spin-polarised G0W0 from r²SCAN gives copper iron sulfide (CuFeS2) [I-42d, no. 122] (start: r²SCAN) a margin from the conduction edge up to the lowest empty d level by G0W0 from r2SCAN of 0.00 eV.
spin-polarised G0W0 from r²SCAN predicts that Ti2O3 [Pbcn] (start: r²SCAN) has a margin from the conduction edge up to the lowest empty d level by G0W0 from r2SCAN of 0.00 eV.